We ran r2SCAN+U on BaMo(PO4)2 (space group P-1) and found that its bulk modulus is 66 GPa.
We ran r2SCAN+rVV10 on Rb2MoF8 (space group Pnma) and found that its bulk modulus is 27 GPa.
When nickeline (nickel monoarsenide) (space group P6_3/mmc) is calculated with DFT (PBEsol), the bulk modulus is 155 GPa.
We ran r2SCAN meta-GGA on Ta4CN (space group C2/m) and found that its bulk modulus is 281 GPa.
When CuAl2S4 (space group Fd-3m) is calculated with r2SCAN meta-GGA, the bulk modulus is 94 GPa.
When the Cr-Be-Al compound CrBe4Al (space group P-3m1) is calculated with r2SCAN meta-GGA, the bulk modulus is 115 GPa.
When Ag2SiS3 (space group P2_1/c) is calculated with r2SCAN+rVV10, the bulk modulus is 47 GPa.
When the Rh-Zn-Al compound Rh4ZnAl3 (space group Pmmm) is calculated with r2SCAN meta-GGA, the bulk modulus is 211 GPa.
We ran r2SCAN meta-GGA on Ca8Nb7O19(AsO7)(O2)3 (space group P1) and found that its bulk modulus is 100 GPa.
When Ba2HfTiO6 (barium hafnium titanium oxide) (space group Fm-3m) is calculated with r2SCAN+rVV10, the bulk modulus is 181 GPa.
We ran r2SCAN meta-GGA on TaGe (tantalum germanide) (space group Pnma) and found that its bulk modulus is 182 GPa.
When Ba7Sr8NbO16 (barium strontium niobium oxide) (space group R-3m) is calculated with r2SCAN meta-GGA, the bulk modulus is 84 GPa.